trigonal Ge6 Nb10 P1 in P-31m was studied in r2SCAN meta-GGA, where its resistivity times mean free path along worst axis equals 23.9 ×10⁻¹⁶ Ω m².
Within r2SCAN meta-GGA, ZrPtZn2 in Cmcm is found to have a resistivity times mean free path along worst axis of 15.3 ×10⁻¹⁶ Ω m².
Within r²SCAN+U, Mg3FeO6 in R-3 is found to have a resistivity times mean free path along worst axis of 47.8 ×10⁻¹⁶ Ω m² and a spin polarisation of current of -100 %.
Within r2SCAN meta-GGA, monoclinic Mo5 W1 in C2/m is found to have a resistivity times mean free path along worst axis of 7.78 ×10⁻¹⁶ Ω m².
orthorhombic Rh4 Ta1 Ti3 in Pmma was studied in r2SCAN meta-GGA, where its resistivity times mean free path along worst axis equals 13.3 ×10⁻¹⁶ Ω m².
Mg17AuAl11 in Cm was studied in r2SCAN meta-GGA, where its resistivity times mean free path along worst axis equals 21.1 ×10⁻¹⁶ Ω m².
Within r2SCAN meta-GGA, Co2GaAl in P4/mmm is found to have a resistivity times mean free path along worst axis of 21.1 ×10⁻¹⁶ Ω m².
Within r2SCAN meta-GGA, tetragonal Cu1 La2 P4 Pd3 in P-4m2 is found to have a resistivity times mean free path along worst axis of 46.1 ×10⁻¹⁶ Ω m².
Within r2SCAN meta-GGA, tetragonal Hf1 Ir2 La1 Nb1 in I-4m2 is found to have a resistivity times mean free path along worst axis of 34.2 ×10⁻¹⁶ Ω m².
Nb3ZnN in Cmcm was studied in r2SCAN meta-GGA, where its resistivity times mean free path along worst axis equals 23.0 ×10⁻¹⁶ Ω m².
Within r²SCAN+rVV10, rhombohedral Sb3 Se2 in R-3m is found to have a resistivity times mean free path along worst axis of 17.4 ×10⁻¹⁶ Ω m².
tetragonal Al2 Au2 Bi1 in I4/mmm was studied in r2SCAN meta-GGA, where its resistivity times mean free path along worst axis equals 16.4 ×10⁻¹⁶ Ω m².
Within r²SCAN+rVV10, rhombohedral Au1 Ba8 Pd3 in R-3m is found to have a resistivity times mean free path along worst axis of 42.5 ×10⁻¹⁶ Ω m² and a spin polarisation of current of 43 %.
orthorhombic Mo5 Nb6 Ti1 in Cmmm was studied in r2SCAN meta-GGA, where its resistivity times mean free path along worst axis equals 11.9 ×10⁻¹⁶ Ω m².
Within r2SCAN meta-GGA, tetragonal Ge4 Ni1 Pd3 Y2 in P-4m2 is found to have a resistivity times mean free path along worst axis of 15.1 ×10⁻¹⁶ Ω m².
monoclinic Cu6 Mn1 Zn1 in C2/m was studied in r2SCAN meta-GGA, where its resistivity times mean free path along worst axis equals 19.3 ×10⁻¹⁶ Ω m².